DFT results

one N atom filling a single Si vacancy 4.9 Å beneath the Ni/Si-terminated (111) facet of NiSi (shortest axis b, longest axis c) was studied in BEEF-vdW on rescaled rev-vdW-DF2 geometries (remark: the same calculation in rev-vdW-DF2 missed its lab check on pure metals), where its substitutional impurity formation energy (μ_N set by gaseous NH₃ minus 3/2 H₂, μ_Si by bulk solid Si) equals 3.78 eV.

one Sn-for-Si substitution 0.5 Å deep in tetragonal MoSi₂(112) with Si termination was studied in rev-vdW-DF2 (remark: this method missed its lab check on pure metals), where its ΔE_sub for host + α-Sn(s) → Sn-substituted host + Si(s) equals 0.12 eV and its segregation energy relative to the equivalent site 4.4 Å below the surface (negative if this site is favored) equals -1.67 eV.

Si in place of one Ti atom 4.2 Å below the Si-terminated C49-TiSi2(021) surface (axes a < c < b) was studied in r2SCAN+rVV10 on rescaled rev-vdW-DF2 geometries (remark: the same calculation in rev-vdW-DF2 missed its lab check on pure metals; the real surface would probably be partly covered by its own adatoms), where its E_f(Si_Ti) with respect to solid Si and Ti equals 4.94 eV.

Within BEEF-vdW on rescaled rev-vdW-DF2 geometries, substitutional Ag on one Si site 4.2 Å below the Si-terminated TaSi₂(101̄2) surface (remark: the same calculation in rev-vdW-DF2 missed its lab check on pure metals) is found to have an E_f(Ag_Si) with respect to solid Ag and Si of 2.55 eV.

germanium incorporated substitutionally at one site in the highest atomic plane of the stepped ruthenium (101̄5) surface was studied in RPBE on rescaled rev-vdW-DF2 geometries (remark: the same calculation in rev-vdW-DF2 missed its lab check on pure metals), where its E_f(Ge_Ru) with respect to solid Ge and Ru equals -1.96 eV and its segregation energy relative to the equivalent site 3.9 Å below the surface (negative if this site is favored) equals -2.17 eV.

Within r2SCAN, K on Ta's site in amorphous Ru50Ta50 (mean over sites) (remark: not checked against measurements; a learned potential made the glass; only 2 sites gave a value) is found to have a substitutional formation energy referenced to bulk K and bulk Ta of 5.24 eV.

one Ti atom filling a single Co vacancy 4.3 Å beneath the Co/Si-terminated (100) facet of CoSi was studied in BEEF-vdW on rescaled rev-vdW-DF2 geometries (remark: the same calculation in rev-vdW-DF2 missed its lab check on pure metals; the clean slab may be magnetic), where its substitution energy of Ti for Co relative to solid Ti and ferromagnetic bulk Co equals 1.42 eV.

S in place of one Pd atom in the top plane of the Pd(100) surface (S relaxes off the site) was studied in BEEF-vdW on rescaled rev-vdW-DF2 geometries (remark: the same calculation in rev-vdW-DF2 missed its lab check on pure metals), where its S-for-Pd substitutional energy with μ(S) = E(H₂S, gas) − E(H₂, gas) and μ(Pd) = E(solid Pd) per atom equals -1.18 eV and its segregation energy relative to the equivalent site 3.9 Å below the surface (negative if this site is favored) equals -1.27 eV.

Within BEEF-vdW on rescaled rev-vdW-DF2 geometries, the PtSi(011) slab with one As atom substituted at the Pt site 1.0 Å below its Si-terminated surface (lattice constants ordered b < a < c, arsenic displaced from the site upon relaxation) (remark: the same calculation in rev-vdW-DF2 missed its lab check on pure metals) is found to have a substitutional impurity formation energy (μ_As set by gaseous AsH₃ minus 3/2 H₂, μ_Pt by bulk solid Pt) of 0.65 eV and a segregation energy relative to the equivalent site 4.0 Å below the surface (negative if this site is favored) of -1.73 eV.

a single N dopant replacing a host atom 2.5 Å under the Cu(110) surface (N does not stay on-site when relaxed) was studied in RPBE on rescaled rev-vdW-DF2 geometries (remark: the same calculation in rev-vdW-DF2 missed its lab check on pure metals; metastable, as a structure with a displaced host atom lies lower), where its substitutional impurity formation energy (μ_N set by gaseous NH₃ minus 3/2 H₂, μ_Cu by bulk solid Cu) equals 3.74 eV and its segregation energy relative to the equivalent site 3.7 Å below the surface (negative if this site is favored) equals -0.07 eV.

a single Ag dopant replacing a host atom 4.7 Å under the Al(111) surface was studied in RPBE on rescaled rev-vdW-DF2 geometries (remark: the same calculation in rev-vdW-DF2 missed its lab check on pure metals), where its E_f(Ag_Al) with respect to solid Ag and Al equals 0.16 eV.

P in place of one N atom 2.4 Å below the N-terminated ε-TaN(10-11) surface was studied in RPBE on rescaled rev-vdW-DF2 geometries (remark: the same calculation in rev-vdW-DF2 missed its lab check on pure metals), where its substitution energy (P taken from gaseous PH3 minus 3/2 H2, N returned to gaseous NH3 minus 3/2 H2) equals 2.68 eV and its segregation energy relative to the equivalent site 4.8 Å below the surface (negative if this site is favored) equals -0.14 eV.

a single Pt dopant replacing a host atom 2.2 Å under the Ir(111) surface was studied in r2SCAN+rVV10 on rescaled rev-vdW-DF2 geometries (remark: the same calculation in rev-vdW-DF2 missed its lab check on pure metals), where its E_f(Pt_Ir) with respect to solid Pt and Ir equals 0.30 eV and its segregation energy relative to the equivalent site 4.4 Å below the surface (negative if this site is favored) equals 0.08 eV.

Within r2SCAN+rVV10 on rescaled rev-vdW-DF2 geometries, Mo in place of one Rh atom 3.3 Å below the Si-terminated MnP-type RhSi(011) surface (axes b < a < c) (remark: the same calculation in rev-vdW-DF2 missed its lab check on pure metals) is found to have an E_f(Mo_Rh) with respect to solid Mo and Rh of 2.10 eV.

Within r2SCAN+rVV10 on rescaled rev-vdW-DF2 geometries, a single F dopant replacing a host atom 4.4 Å under the Mo(110) surface (F does not stay on-site when relaxed) (remark: the same calculation in rev-vdW-DF2 missed its lab check on pure metals) is found to have a substitution energy of F for Mo (F referenced to gas-phase HF minus ½ H₂, Mo to solid Mo) of 3.76 eV.

the CoSi₂(111) slab with one Sc atom substituted at the Co site 3.8 Å below its Si-terminated surface (Sc does not stay on-site when relaxed) was studied in RPBE on rescaled rev-vdW-DF2 geometries (remark: the same calculation in rev-vdW-DF2 missed its lab check on pure metals; the thin clean slab is slightly more stable with its upper planes slid; a host atom moved far off its site), where its substitution energy of Sc for Co relative to solid Sc and ferromagnetic bulk Co equals 1.78 eV.

Within r2SCAN+rVV10 on rescaled rev-vdW-DF2 geometries, Ga in place of one Ru atom 2.2 Å below the Ru/Si-terminated CsCl-type RuSi(110) surface (remark: the same calculation in rev-vdW-DF2 missed its lab check on pure metals) is found to have a substitutional impurity formation energy (μ_Ga set by gaseous GaH₃ minus 3/2 H₂, μ_Ru by bulk solid Ru) of 1.11 eV and a segregation energy relative to the equivalent site 4.2 Å below the surface (negative if this site is favored) of -0.91 eV.

platinum replacing one ruthenium atom in the topmost atomic plane of the aluminum/ruthenium-terminated (110) surface of RuAl was studied in BEEF-vdW on rescaled rev-vdW-DF2 geometries (remark: the same calculation in rev-vdW-DF2 missed its lab check on pure metals), where its E_f(Pt_Ru) with respect to solid Pt and Ru equals -1.57 eV and its segregation energy relative to the equivalent site 4.2 Å below the surface (negative if this site is favored) equals -0.37 eV.

substitutional C on one Al site 5.4 Å below the Al-terminated Al₃Ti(110) surface (C does not stay on-site when relaxed) was studied in rev-vdW-DF2 (remark: this method missed its lab check on pure metals), where its C-on-Al formation energy E_form (chemical potentials: gas-phase CH₄ − 2 H₂ for C, elemental solid for Al) equals 3.37 eV.

F in place of one Ir atom 4.4 Å below the Al/Ir-terminated IrAl(110) surface was studied in BEEF-vdW on rescaled rev-vdW-DF2 geometries (remark: the same calculation in rev-vdW-DF2 missed its lab check on pure metals), where its substitution energy of F for Ir (F referenced to gas-phase HF minus ½ H₂, Ir to solid Ir) equals 2.88 eV.

one Ru atom filling a single Ti vacancy 5.1 Å beneath the Si/Ti-terminated (0001) facet of Ti₅Si₃ was studied in r2SCAN+rVV10 on rescaled rev-vdW-DF2 geometries (remark: the same calculation in rev-vdW-DF2 missed its lab check on pure metals; the slab may have a lower magnetic state), where its E_f(Ru_Ti) with respect to solid Ru and Ti equals 0.75 eV.

Within r2SCAN+rVV10 on rescaled rev-vdW-DF2 geometries, Ni in place of one W atom 3.1 Å below the W(100) surface (remark: the same calculation in rev-vdW-DF2 missed its lab check on pure metals) is found to have a Ni-for-W replacement energy (reference states: ferromagnetic solid for Ni, elemental solid for W) of 1.47 eV and a segregation energy relative to the equivalent site 4.6 Å below the surface (negative if this site is favored) of 0.13 eV.

Ge in place of one Cu atom 3.5 Å below the Al-terminated θ-CuAl2(001) surface was studied in r2SCAN+rVV10 on rescaled rev-vdW-DF2 geometries (remark: the same calculation in rev-vdW-DF2 missed its lab check on pure metals), where its E_f(Ge_Cu) with respect to solid Ge and Cu equals 1.44 eV.

Within rev-vdW-DF2, aluminum incorporated substitutionally at one site in the highest atomic plane of the stepped rhodium (211) surface (remark: this method missed its lab check on pure metals) is found to have an E_f(Al_Rh) with respect to solid Al and Rh of -2.30 eV and a segregation energy relative to the equivalent site 4.5 Å below the surface (negative if this site is favored) of -0.65 eV.